DFT results

## CuBe6AlSe8 (P-42m)
hybrid DFT (HSE06) results
calculated VBM–CBM gap: 3.05 eV

## Y2S3 (C2/m)
hybrid DFT (HSE06) results
calculated VBM–CBM gap: 2.22 eV
measured: Y2S3 (monoclinic, P21/m): band gap 2.58 eV

## Cs5GeBi2As (Pnma)
hybrid DFT (HSE06) results
calculated VBM–CBM gap: 0.86 eV

## tetragonal UKS3 (I4/mcm)
hybrid DFT (HSE06) results
calculated VBM–CBM gap: 1.62 eV

## zircon-type tantalum borate
hybrid DFT (HSE06) results
calculated VBM–CBM gap: 5.26 eV

## tetragonal Hg2Mg (I4/mmm)
DFT-PBEsol results
calculated VBM–CBM gap: 0.00 eV
measured: band gap 0 eV (tI6 (MoSi2), a metal, no gap)

## rhombohedral TiZr3O4S4 (R3)
hybrid DFT (HSE06) results
calculated VBM–CBM gap: 2.87 eV

## rhombohedral ScCu7La6O14 (R-3)
DFT (r2SCAN) results
calculated VBM–CBM gap: 2.74 eV

## rhombohedral Hf7Hg2O16 (R-3)
DFT (r2SCAN) results
calculated VBM–CBM gap: 2.15 eV

## monoclinic WVCsO6 (Cc)
HSEsol results
calculated VBM–CBM gap: 4.08 eV

## Ru2TiGe (P4/mmm)
hybrid DFT (HSE06) results
calculated VBM–CBM gap: 0.00 eV

## Sc2Si4O11 (C2/c)
HSEsol results
calculated VBM–CBM gap: 6.89 eV